At the HSE06+D3(BJ) level, Ti₃S₄Te₂ in P-3m1 (under biaxial strain of -2.25% in the (0001) plane, other dimensions fixed) shows a calculated band gap of 0.0 eV.
At the HSE06 level, Si₄Se₅S in C2/m shows a density of states within about 0.2 eV of the Fermi level of 0.187 states/eV per atom.
According to r²SCAN, Zr₃Au₂ in I4/mmm has a density of states within about 0.2 eV of the Fermi level of 0.989 states/eV per atom, a shear modulus (Hill average) of 51.73 GPa, a Young's modulus (Hill average) of 135.5 GPa, an elastic constant C11 of 167.3 GPa, an elastic constant C12 of 95.79 GPa and an elastic constant C13 of 95.94 GPa.
According to PBEsol, In2Si2O7 in C2/m (at 10 GPa) has a median energy of the optical transitions of 10.74 eV.
According to PBEsol, FeMn2S4 in C2/m has a density of 5.494 g/cm³, a mean distance to the nearest neighbour of 2.215 Å, a lattice constant a of 11.10 Å, a lattice constant b of 3.188 Å, a lattice constant c of 5.557 Å and a β of the conventional cell of 115.4 °.
At the r²SCAN level, Mg₃Pt₄Ga in P4/mmm shows an energy of formation of -0.8 eV/atom.
According to PBEsol, CoPt₆In in P4/mmm (under biaxial strain of -1% in the (001) plane) (remark: not the ground state) has a density of states within about 0.2 eV of the Fermi level of 1.131 states/eV per atom, a spin polarisation near the Fermi level of -24.34 %, a largest spin moment on one atom of 2.056 μB, a magnetocrystalline anisotropy (positive for an easy axis) of 0.056 meV/atom, a magnetocrystalline anisotropy per volume (positive for an easy axis) of 0.606 MJ/m³ and an orbital moment of the most magnetic element of 0.016 μB.
According to PBEsol, cubic SrVO₃ in Pm-3m ([110]–[001] shear strain: +4.5%) (remark: doubtful: the k-mesh, or the interpolation on it, may be too coarse) has a net moment of 0.1 μB/atom.
At the OFR2 level, ScZrP₂ in P4/mmm shows an energy of formation of -1.6 eV/atom.
At the PBEsol level, V8CrMn in C2/m shows a lowest optical phonon at the zone centre (negative if imaginary) of 135.1 cm⁻¹.
According to PBEsol, CoNiS₃ in R-3 has an energy of formation of -0.5 eV/atom.
According to r²SCAN, sodium lanthanum titanate (NaLaTi₂O₆) in P4/mmm (under biaxial strain of +2% in the (100) plane, other dimensions fixed) has an energy relative to the unstrained cell of 12.44 meV/atom and a mean in-plane stress, positive in tension of 8.526 GPa.
According to PBEsol, Ti₃Pt₃Ge₂Si in Imm2 (under biaxial strain of +1.6% in the (001) plane, other dimensions fixed) has a hole mass (harmonic mean over directions) of 0.736 m_e, an energy relative to the unstrained cell of 9.387 meV/atom and a mean in-plane stress, positive in tension of 5.514 GPa.
According to HSE06, In₁₂C₂P₃N in P1 (under biaxial strain of +2.4% in the (001) plane, other dimensions fixed) has a density of states within about 0.4 eV of the Fermi level of 0.225 states/eV per atom, an energy relative to the unstrained cell of 9.323 meV/atom and a mean in-plane stress, positive in tension of 2.791 GPa.
According to MACE-MPA-0 (machine-learned potential), Cs₂Eu₂PAs in P4mm has a volume of 39 Å³/atom.
At the MEAM (force field) level, Mn₃Co₄ in I4mm shows a shear modulus (Hill average) of 35.10 GPa, a Young's modulus (Hill average) of 98.70 GPa, an energy relative to the I4/mmm structure of 28.42 meV/atom, a Poisson's ratio (Hill average) of 0.406, a longitudinal speed of sound in a polycrystal of 5.164 km/s and a transverse speed of sound in a polycrystal of 2.053 km/s.
According to r2SCAN+rVV10, TiMoReS₆ in P3m1 (with the lattice vectors of TiMoReSe₆) has a mean distance to the nearest neighbour of 2.447 Å and a mean distance from the S site to its 3 nearest neighbours of 2.448 Å.
At the r²SCAN level, CrAu₅ in Cmmm (ε_[010] = -1.2%, uniaxial) shows a net moment of 0.7 μB/atom.
At the HSE06 level, Th₄N₂Bi₂SO in C222 (under biaxial strain of +1.5% in the (100) plane, other dimensions fixed) shows a calculated band gap of 0.6 eV.
At the HSEsol+SOC level, VMoWReSe₈ in Pmm2 shows a calculated band gap of 0.0 eV.
According to GFN1-xTB (tight binding), 3R-WS2 in R3m (remark: doubtful: it relaxed to a cell whose proportions differ from the given one's by over 8%) has a mean electron mass of 0.87 m_e.
According to HSE06+D3, butter of arsenic (AsCl₃) in R-3 (under 6 GPa pressure) has a lowest optical phonon at the zone centre (negative if imaginary) of 78.83 cm⁻¹.
According to optB88-vdW, Mo₃InO₉ in P6mm has a density of states within about 0.4 eV of the Fermi level of 0.310 states/eV per atom, a spin polarisation near the Fermi level of 16.04 % and a largest spin moment on one atom of 0.200 μB.
According to MACE-MPA-0 (machine-learned potential), Cu2HgAl2S5 in Cm (remark: without LO-TO splitting) has a top optical phonon of 441 cm-1.